Simulation summary

## In4Ga2Sb3As3 (P-4m2)
PET-MAD-S 1.6 (machine-learned potential) results
softest optical mode frequency at q = 0 (negative if unstable): 35.56 cm-1

## orthorhombic Al6Ag5 (Immm)
MACE-MPA-0 (machine-learned potential) results
remark: doubtful: it relaxed to a cell whose proportions differ from the given one's by over 8%
softest optical mode frequency at q = 0 (negative if unstable): 45.73 cm-1

## tetragonal Cd2GaFe3 (P4/mmm)
DFT-r2SCAN results
softest optical mode frequency at q = 0 (negative if unstable): 60.21 cm-1

## cubic Cd12V (Im-3)
PET-OMat-S (machine-learned potential) results
softest optical mode frequency at q = 0 (negative if unstable): 37.74 cm-1

## YIr2GeP (I4mm)
DFT-HSE06 results
softest optical mode frequency at q = 0 (negative if unstable): 88.78 cm-1

## tetragonal Ni4Re (I4/m)
SevenNet-0 (machine-learned potential) results
softest optical mode frequency at q = 0 (negative if unstable): 140.9 cm-1

## tetragonal In2Ag2Y (I4/mmm)
DFT-PBEsol results
softest optical mode frequency at q = 0 (negative if unstable): 66.93 cm-1

## cubic AlZnCuSc (F-43m)
DFT-HSE06 results
softest optical mode frequency at q = 0 (negative if unstable): 129.8 cm-1

## tetragonal Y2ZnGeN4 (I-42m)
DFT-PBEsol results
softest optical mode frequency at q = 0 (negative if unstable): 142.3 cm-1
average ε_∞: 7.041
long-wavelength index of refraction (isotropic average): 2.654

## GaBSbAs (Pmm2)
PET-MAD-S 1.6 (machine-learned potential) results
softest optical mode frequency at q = 0 (negative if unstable): 103.4 cm-1

## hexagonal lanthanum oxysulfide, +4.5% (0001) biaxial strain, out-of-plane dimension fixed
MACE-MPA-0 (machine-learned potential) results
softest optical mode frequency at q = 0 (negative if unstable): 75.91 cm-1

## hexagonal Al3Ga2PdMg3 (P-62m)
PET-MAD-S 1.6 (machine-learned potential) results
softest optical mode frequency at q = 0 (negative if unstable): 114.0 cm-1